Bi2Ag3Fr3 (R-3m, #166)
functional: DFT-HSE06
calculated E_gap: 1.4 eV

ZrY4As5 (I4/m, #87)
functional: DFT-r2SCAN
16 component of the elastic stiffness tensor in Voigt notation: 21.1 GPa

Sc5As2S (Pnma, #62)
functional: DFT-r2SCAN
Sc-3d N(EF) per eV per Sc atom: 0.87
As-4s N(EF) per eV per As atom: 0.006
As-4p N(EF) per eV per As atom: 0.055
S-3p N(EF) per eV per S atom: 0.046

AuNi9Fe2 (P4/mmm, #123)
functional: DFT-r2SCAN
⟨q_Bader⟩(Fe): 0.52 e
⟨q_Bader⟩(Ni): -0.05 e
⟨q_Bader⟩(Au): -0.58 e

Zn2CaN2 (P-3m1, #164)
functional: DFT-r2SCAN
electric field gradient (EFG) Vzz at calcium nuclei: -1.02 ×10²¹ V/m²
asymmetry parameter of the electric field gradient at Ca: 0.00
magnitude of e²qQ/h at the Ca site: 1.00 MHz
highest zero-field quadrupole resonance frequency of the Ca nuclei: 0.215 MHz
electric field gradient (EFG) Vzz at zinc nuclei: 4.64 ×10²¹ V/m²
asymmetry parameter of the electric field gradient at Zn: 0.00

NpBaLiO5 (C2/c, #15)
functional: r²SCAN + SOC
spin splitting ΔEVB: 0.00 meV
valence-band spin-splitting strength αv: 0.00 eV Å
spin-orbit-induced spin splitting in the conduction band: 0.00 meV
spin-splitting coefficient α for conduction electrons: 0.00 eV Å

VZrCrO6 (P4_2nm, #102)
functional: r²SCAN+U
occupation n_2p per O atom: 4.9
band center ε_2p − E_VBM of occupied O states: -3.39 eV

C28H34Cl4Cu2N4O2 (P1)
functional: r²SCAN+rVV10
⟨q_Bader⟩(N): -1.30 e
⟨q_Bader⟩(H): 0.10 e
⟨q_Bader⟩(Cu): 1.07 e
⟨q_Bader⟩(C): 0.16 e
⟨q_Bader⟩(O): -1.22 e
⟨q_Bader⟩(Cl): -0.64 e

Al3Fe3Cr2 (Immm, #71)
functional: DFT-r2SCAN
DOS at EF: 0.54 per eV per atom

TmPm3Cs4S8 (R-3m, #166)
functional: r²SCAN+rVV10 shifted to the HSE06 gap
ordinary index no at 589 nm (E ⊥ c): 2.32
c-axis refractive index at 589 nm: 2.23

MgNiFe4O8 (R3m)
functional: r²SCAN+U shifted to the HSE06 gap
ordinary index no at 589 nm (E ⊥ c): 2.23
c-axis refractive index at 589 nm: 2.16

Al2ZnMg2 (P4/mbm, #127)
functional: DFT-r2SCAN
DOS at EF: 0.30 per eV per atom

Ba6Sb3O2 (I4/mmm, #139)
functional: r²SCAN+rVV10
σ_abs/V for a small spherical nanoparticle in water at λ = 400–700 nm: 7.5 μm²/μm³
σ_abs/V for a small spherical nanoparticle in water at λ = 700–1350 nm: 3.7 μm²/μm³

SrAu4Si (Cmcm)
functional: DFT-r2SCAN
⟨ε2^inter⟩ (800–2500 nm): 53

ErLiS2 (R-3m, #166)
functional: DFT-r2SCAN
basal-plane hole effective mass: 2.1 m₀
effective mass of holes in the c direction: 0.45 m₀

AlMo2V2 (C2/m, #12)
functional: DFT-r2SCAN
11 component of the elastic stiffness tensor in Voigt notation: 312 GPa
12 component of the elastic stiffness tensor in Voigt notation: 125 GPa
13 component of the elastic stiffness tensor in Voigt notation: 125 GPa
22 component of the elastic stiffness tensor in Voigt notation: 299 GPa
23 component of the elastic stiffness tensor in Voigt notation: 167 GPa
33 component of the elastic stiffness tensor in Voigt notation: 284 GPa

AlKSi3O8 (P-1, #2)
functional: DFT-r2SCAN
occupation n_2p per O atom: 5.2
band center ε_2p − E_VBM of occupied O states: -2.61 eV

Cu3La4O4S4 (I-42m, #121)
functional: DFT-r2SCAN
remark: metallic, and in good metals electrons carry most of the heat
bulk/shear modulus ratio: 2.04
speed of sound (longitudinal): 4.82 km/s
shear-wave speed cs: 2.63 km/s
Debye velocity: 2.93 km/s
θD: 334 K
minimum lattice thermal conductivity κ_min: 0.82 W/(m·K)

Zn3IrCa (P4/nmm, #129)
functional: DFT-r2SCAN
average atomic basin volume of calcium from Bader analysis: 14.7 Å^3
average atomic basin volume of iridium from Bader analysis: 27.9 Å^3
average atomic basin volume of zinc from Bader analysis: 17.8 Å^3

HgCeLaO2 (I4mm, #107)
functional: DFT-r2SCAN
σ_abs/V for a small spherical nanoparticle in water at λ = 400–700 nm: 29 μm²/μm³
σ_abs/V for a small spherical nanoparticle in water at λ = 700–1350 nm: 16 μm²/μm³

RhCoS4 (P2_1/c, #14)
functional: DFT-r2SCAN
average atomic basin volume of cobalt from Bader analysis: 10.2 Å^3
average atomic basin volume of rhodium from Bader analysis: 14.1 Å^3
average atomic basin volume of sulfur from Bader analysis: 16.5 Å^3

W4NbTa4 (I4/mmm, #139)
functional: DFT-r2SCAN
worst-axis resistivity scaling figure of merit ρ0 × λ: 8.71 ×10⁻¹⁶ Ω m²

LaAlIrO6 (P-31c)
functional: DFT-r2SCAN
maximum sphere-projected spin moment: 1.13 μB

Cs2HfIBr5 (I4mm)
functional: r²SCAN+rVV10
heat of formation: -1.8 eV/atom